Simulation summary

rev-vdW-DF2//r2SCAN+rVV10 gives C2H6 on dehydrated amorphous SiO2 with strained, exposed Si and 1.4 free OH/nm² (associative (non-dissociative) adsorption at 0.69 nm⁻²) (remark: the same calculation in r2SCAN+rVV10 missed its lab check; one small patch, and a learned potential made the glass; the surface is metastable, as it has a lower form) an energy of adsorption, negative when adsorption is favorable of -0.29 eV.